Within LDA (VWN), W₃NbS₇Se in P3m1 is found to have a density of states within about 0.4 eV of the Fermi level of 0.191 states/eV per atom.